Calculated properties

compound & case & theory & remark & A$_{iso}$(¹⁷O) [MHz] & ¹⁷O hyperfine principal value (smallest in magnitude) [MHz] & ¹⁷O HFC tensor principal value of intermediate magnitude [MHz] & ¹⁷O HFC tensor principal value of greatest magnitude [MHz] \\
\hline
amorphous InGaZnO4 (cooled at 3 K/ps) & O atom (neighbours Ga at 1.91 Å (which has 3 O), Ga at 1.99 Å (5 O), Zn at 2.04 Å (4 O), Zn at 2.09 Å (4 O); 2.94 Å from the defect) at an O vacancy (charge +1; the missing O was bonded to 2 Ga and 1 Zn; nearest metals Ga at 1.8 Å, Zn at 2.0 Å, Ga at 2.6 Å, Ga at 3.0 Å and Zn at 3.5 Å) & LAK on r²SCAN geometries & not checked against measurements; a learned potential made the glass; this form is never the stable one in HSE06 & -48.7 & -40.0 & -40.4 & -65.6 \\
amorphous oxide of In and Ga in the atomic ratio 1:5 & O atom (neighbours Ga at 1.81 Å (which has 3 O), Ga at 1.89 Å (4 O), In at 2.36 Å (6 O); 2.26 Å from the defect) at an O vacancy (charge +1; the missing O was bonded to 3 Ga; nearest metals Ga at 1.7 Å, Ga at 1.9 Å, Ga at 2.3 Å, In at 3.5 Å and Ga at 3.7 Å) & LAK on r²SCAN geometries & not checked against measurements; a learned potential made the glass; this form is never the stable one in HSE06 & -38.7 & -22.0 & -22.3 & -71.6 \\
amorphous oxide of Ga and Zn in the atomic ratio 1:1 & O atom (neighbours Ga at 1.84 Å (which has 3 O), Ga at 1.86 Å (4 O), Zn at 2.14 Å (4 O); 1.97 Å from the defect) at an O vacancy (charge +1; the missing O was bonded to 2 Ga and 1 Zn; nearest metals Ga at 1.5 Å, Ga at 2.0 Å, Zn at 2.1 Å, Ga at 3.3 Å and Ga at 3.4 Å) & HSE06 on r²SCAN geometries & not checked against measurements; a learned potential made the glass; this form is never the stable one in HSE06 & -29.6 & -17.9 & -18.7 & -52.1 \\
amorphous phase of In-Ga-Zn-O with 1:4:1 cation stoichiometry & O atom (neighbours Ga at 1.83 Å (which has 4 O), Zn at 1.97 Å (6 O), In at 2.08 Å (4 O); 3.33 Å from the defect) at an O vacancy (charge +1; the missing O was bonded to 1 In, 1 Ga and 1 Zn; nearest metals In at 2.0 Å, Ga at 2.1 Å, Zn at 2.2 Å, Ga at 3.3 Å and Ga at 3.7 Å) & LAK on r²SCAN geometries & not checked against measurements; a learned potential made the glass; this form is never the stable one in HSE06 & -45.0 & -36.3 & -36.5 & -62.2 \\
amorphous Ga$_{2}$O$_{3}$ (a-Ga$_{2}$O$_{3}$) & O atom (neighbours Ga at 1.78 Å (which has 4 O), Ga at 1.89 Å (4 O), Ga at 1.91 Å (4 O); 2.06 Å from the defect) at an O vacancy (charge +1; the missing O was bonded to 3 Ga; nearest metals Ga at 1.7 Å, Ga at 1.7 Å, Ga at 2.5 Å, Ga at 3.1 Å and Ga at 3.1 Å) & HSE06 on r²SCAN geometries & not checked against measurements; a learned potential made the glass; this form is never the stable one in HSE06 & -63.6 & -53.9 & -54.2 & -82.6 \\
amorphous oxide of Ga and Zn in the atomic ratio 5:1 & O atom (neighbours Ga at 1.83 Å (which has 4 O), Ga at 1.87 Å (4 O), Zn at 2.01 Å (4 O); H at 2.13 Å; 2.13 Å from the defect) at interstitial H (charge 0; as H on metal; nearest metals Zn at 1.9 Å, Ga at 1.9 Å, Ga at 2.2 Å, Ga at 2.9 Å and Zn at 2.9 Å) & r²SCAN & a learned potential made the glass; this form is never the stable one in HSE06 & -45.6 & -25.5 & -25.7 & -85.4 \\
amorphous phase of In-Ga-Zn-O with 3:2:1 cation stoichiometry & O atom (neighbours Ga at 1.83 Å (which has 3 O), Zn at 1.98 Å (4 O), In at 2.17 Å (6 O); 3.24 Å from the defect) at an O vacancy (charge +1; the missing O was bonded to 2 In and 2 Ga; nearest metals Ga at 1.8 Å, Ga at 1.9 Å, In at 2.2 Å, In at 2.4 Å and Ga at 3.5 Å) & r²SCAN & not checked against measurements; a learned potential made the glass; this form is never the stable one in HSE06 & -32.9 & -19.8 & -20.4 & -58.4 \\
amorphous oxide of In and Ga in the atomic ratio 3:1 & O atom (neighbours In at 2.06 Å (which has 4 O), In at 2.14 Å (5 O), In at 2.30 Å (6 O), In at 2.41 Å (6 O); 2.82 Å from the defect) at an O vacancy (charge +1; the missing O was bonded to 3 In; nearest metals In at 2.1 Å, In at 2.3 Å, In at 2.4 Å, In at 2.8 Å and Ga at 3.7 Å) & HSE06 on r²SCAN geometries & not checked against measurements; a learned potential made the glass; it may ionize in a larger cell; this form is never the stable one in HSE06 & -77.0 & -65.0 & -65.0 & -101 \\
amorphous In-Ga-Zn oxide (In:Ga:Zn = 1:2:1) & O atom (neighbours Ga at 1.91 Å (which has 4 O), Ga at 1.95 Å (4 O), In at 2.23 Å (5 O), In at 2.30 Å (4 O); 2.88 Å from the defect) at an O vacancy (charge +1; the missing O was bonded to 3 In and 1 Ga; nearest metals In at 2.4 Å, In at 2.4 Å, In at 2.6 Å, Ga at 2.9 Å and Zn at 3.1 Å) & HSE06 on r²SCAN geometries & not checked against measurements; a learned potential made the glass; it may ionize in a larger cell; this form is never the stable one in HSE06 & -147 & -133 & -135 & -175 \\
amorphous phase of In-Ga-Zn-O with 5:1:6 cation stoichiometry & O atom (neighbours Ga at 1.86 Å (which has 3 O), Zn at 1.98 Å (4 O), Zn at 2.19 Å (4 O), In at 2.19 Å (5 O); 2.81 Å from the defect) at an O vacancy (charge +1; the missing O was bonded to 1 In, 1 Ga and 2 Zn; nearest metals Ga at 1.7 Å, Zn at 1.8 Å, Zn at 2.0 Å, In at 2.6 Å and Zn at 3.3 Å) & LAK on r²SCAN geometries & not checked against measurements; a learned potential made the glass; this form is never the stable one in HSE06 & -27.4 & -18.5 & -18.6 & -45.1 \\
amorphous oxide of Ga and Zn in the atomic ratio 2:1 & O atom (neighbours Ga at 1.82 Å (which has 4 O), Ga at 1.90 Å (3 O), Ga at 1.90 Å (4 O); 2.93 Å from the defect) at an O vacancy holding one H (charge 0; as H on metal; the missing O was bonded to 3 Ga; nearest metals Ga at 1.6 Å, Ga at 1.9 Å, Ga at 2.1 Å, Ga at 3.6 Å and Ga at 3.6 Å) & HSE06 on r²SCAN geometries & not checked against measurements; a learned potential made the glass; this form is never the stable one in HSE06 & -92.0 & -76.0 & -76.0 & -123 \\
amorphous phase of In-Ga-Zn-O with 3:1:1 cation stoichiometry & O atom (neighbours Ga at 1.96 Å (which has 3 O), In at 2.15 Å (4 O), In at 2.23 Å (5 O), In at 2.35 Å (6 O); 2.56 Å from the defect) at an O vacancy holding one H (charge 0; as H on metal; the missing O was bonded to 3 In and 1 Ga; nearest metals Ga at 1.6 Å, In at 2.3 Å, In at 2.5 Å, In at 3.6 Å and Ga at 3.8 Å) & r²SCAN & not checked against measurements; a learned potential made the glass; it may ionize in a larger cell; this form is never the stable one in HSE06 & -122 & -111 & -111 & -145 \\